First-principles data

* LaSc2Ni9 (R-3m): r2SCAN meta-GGA plasma frequency 2.65 eV, rms Fermi velocity 2.13 ×10⁵ m/s, resistivity times mean free path 16.8 ×10⁻¹⁶ Ω m², lowest plasma frequency 2.51 eV, highest plasma frequency 2.72 eV, resistivity times mean free path along best axis 15.7 ×10⁻¹⁶ Ω m²
* Y5ZrCu4 (P4/mmm): r2SCAN meta-GGA electrons per atom (filled shells, Y 4d) 2.2, band centre from the Fermi level (filled shells, Y 4d) -1.79 eV, electrons per atom (filled shells, Zr 4d) 3.0, band centre from the Fermi level (filled shells, Zr 4d) -0.87 eV, electrons per atom (filled shells, Cu 3d) 9.7, band centre from the Fermi level (filled shells, Cu 3d) -3.18 eV